crystal  system  functional  remark  relative electronic energy of the singlet (triplet = 0) [eV]
gaseous Ru(Me-amd)(CO)⁺  triplet, cation of: carbonyl(N,N'-dimethylacetamidinato)ruthenium  B2GP-PLYP-D3(BJ)//ωB97X-D3(BJ)  -  0.06
gaseous Ta(OEt)2⁻  triplet, anion of: diethoxotantalum  ωB97M-V//ωB97X-D3(BJ)  the singlet is spin-contaminated, so the true gap is probably about twice this; a ground state's spin is unsure  0.32
gaseous Mo(cod)  name: (1,5-cyclooctadiene)molybdenum  PBE0-D3(BJ)//ωB97X-D3(BJ)  the singlet is spin-contaminated, so the true gap is probably about twice this  0.31
gaseous TiOCl⁻  triplet, anion of: chlorooxotitanium  ωB97M-V//ωB97X-D3(BJ)  the singlet is spin-contaminated, so the true gap is probably about twice this  0.12
gaseous WF2  name: tungsten difluoride  PBE0-D3(BJ)//ωB97X-D3(BJ)  the singlet is spin-contaminated, so the true gap is probably about twice this; a ground state's spin is unsure  0.24
gaseous WO(OMe)⁺  triplet, cation of: methoxooxotungsten  B2GP-PLYP-D3(BJ)//ωB97X-D3(BJ)  the singlet is spin-contaminated, so the true gap may differ much; a ground state's spin is unsure  0.12
gaseous NiMe2  name: dimethylnickel  ωB97M-V//ωB97X-D3(BJ)  a ground state's spin is unsure  0.12
gaseous TaMeCl⁻  triplet, anion of: chloro(methyl)tantalum  ωB97M-V//ωB97X-D3(BJ)  the singlet is spin-contaminated, so the true gap is probably about twice this; a ground state's spin is unsure  0.32